DFT results

Q: What does r²SCAN give for CaRh2Zn2 in P4/mbm?
A: The zz component of the Zn electric-field-gradient tensor in its principal axis system is -2.64 ×10²¹ V/m², the asymmetry parameter of the electric field gradient at Zn is 0.99, the unsigned quadrupole coupling constant (QCC) of Zn is 7.80 MHz and the highest-frequency Zn NQR line is 2.07 MHz.

Q: What does r2SCAN+U give for Ra₂YWO₆ in No. 166?
A: The shortest W–O distance is 1.99 angstrom, the shortest Y–O distance is 2.26 angstrom and the shortest Ra–O distance is 2.99 angstrom.

Q: What does r2SCAN+rVV10 give for 3R-GaSe?
A: The ratio of bulk modulus to shear modulus is 1.57, the longitudinal elastic wave velocity (vl) is 3.42 km/s, the transverse elastic wave velocity vt is 2.01 km/s, the mean acoustic wave velocity is 2.23 km/s, the θD is 228 K and the minimal lattice thermal conductivity (k_min) is 0.49 W m⁻¹ K⁻¹.
As measured, GaSe (hexagonal, P63/mmc) has a Debye temperature of 190 K (0 K).

Q: What does r²SCAN give for HfZr₃C₂Sb₂ in No. 156?
A: The optical dielectric constant (real part, 633 nm) is -5.3 and the imaginary part of the dielectric constant at a wavelength of 633 nm is 18.